Calculated properties

a single Co adatom on Cu(111) with Co in a quarter of its top layer | GGA-PBEsol (remark: the added element's arrangement is assumed) | adatom–surface-atom exchange energy -0.453 eV